An O atom (bonded to 2 Ga and 1 Zn; 2.56 Å from the defect) at interstitial H (charge +1; as a hydroxyl; nearest metals Ga at 2.3 Å, Ga at 2.7 Å, In at 2.8 Å, Zn at 2.9 Å and In at 3.0 Å) in amorphous InGaZnO$_4$ cooled from the melt at 3 K/ps was studied in DFT-r2SCAN (remark: such values missed their lab check; a learned potential made the glass; includes a lasting rearrangement of the glass), where its ¹⁷O quadrupole coupling constant (C_Q) equals 4.60 MHz and its quadrupolar asymmetry equals 0.60.

Within r2SCAN+rVV10, adsorbed BH$_3$ on amorphous SiO$_2$ at an OH coverage of 4.1 groups per nm² (coverage 0.69 per nm², intact) (remark: one small patch, and a learned potential made the glass; the surface is metastable, as it has a lower form; at best metastable, as a reacted form is lower in r2SCAN+rVV10) is found to have a net Bader charge of the adsorbate of -0.03 e and a vacuum level shift upon adsorption of 0.52 eV.